Compound, System, Theory, Remark, Magnetic moment of Be [μB], Distance from Be to its nearest atom [Å]
Be_Ti in a-Ru50Ti50, mean over sites, DFT-r2SCAN, a learned potential made the glass, 0, 2.46